Simulation summary

crystal  symmetry  method  bulk modulus [GPa]
TiCrN  P3m1  PBEsol  230
Cu$_2$In$_2$S$_3$Se  C2  SevenNet-l3i5 (machine-learned potential)  62